Sc-Al compound ScAl in #221, vacancy-mediated migration of Cd, at an Al lattice site with a paired Al vacancy, rich limits bounded by the pure elements or by spontaneously forming vacancies, no competing compounds included
functional: RPBE on r²SCAN geometries
remark: the same calculation in r2SCAN missed its lab check; the whole cell distorts, so it may depend on the cell's size; an upper bound; diffusion in real samples may be far faster
diffusion activation energy at the equilibrium vacancy concentration under Sc-rich conditions: 2.80 eV
diffusion activation energy at the equilibrium vacancy concentration under Al-rich conditions: 3.67 eV

Ni2Al3 in P-3m1, Zn migration by the vacancy mechanism, on Ni's site, paired with a vacancy of Ni, rich limits set by the pure elements or spontaneous vacancies, ignoring other compounds
functional: optB86b-vdW on r²SCAN geometries
remark: the same calculation in r2SCAN missed its lab check; an upper bound; diffusion in real samples may be far faster
diffusion activation energy at the equilibrium vacancy concentration under Ni-rich conditions: 4.57 eV
diffusion activation energy at the equilibrium vacancy concentration under Al-rich conditions: 3.03 eV

RuSi (ruthenium monosilicide) in #221, vacancy-mediated migration of Ga, at a Ru lattice site with a paired Ru vacancy, rich limits bounded by the pure elements or by spontaneously forming vacancies, no competing compounds included
functional: PBEsol on r²SCAN geometries
remark: the same calculation in r2SCAN missed its lab check; may not be converged with the cell's size; diffusion in real samples may be far faster
diffusion activation energy at the equilibrium vacancy concentration under Ru-rich conditions: 4.95 eV
diffusion activation energy at the equilibrium vacancy concentration under Si-rich conditions: 4.03 eV

Ru-Al compound Ru2Al3 in #139, vacancy-mediated migration of Ge, from Ge_Ru plus V_Ru, ground-state pair has Ge moved to the Al sublattice, rich-limit chemical potentials from the elements or vanishing vacancy formation energy, competing compounds neglected
functional: optB86b-vdW on r²SCAN geometries
remark: the same calculation in r2SCAN missed its lab check; an upper bound; diffusion in real samples may be far faster
diffusion activation energy at the equilibrium vacancy concentration under Ru-rich conditions: 4.99 eV
diffusion activation energy at the equilibrium vacancy concentration under Al-rich conditions: 3.31 eV

Ti2AlN (titanium aluminum nitride) in #194, vacancy-mediated migration of Pt, occupying the Al lattice site, associated with a missing Al atom
functional: RPBE on r²SCAN geometries
remark: the same calculation in r2SCAN missed its lab check; diffusion in real samples may be far faster
Q with thermal equilibrium vacancies (relative to bulk Al): 3.70 eV